First-principles data

r2SCAN gives the Ca-Cu-In-Ga compound Ca$_2$Cu$_3$InGa$_4$ (space group #115) an ε$_1$ at 633 nm of -11 and an imaginary part of the relative permittivity at 633 nm of 17.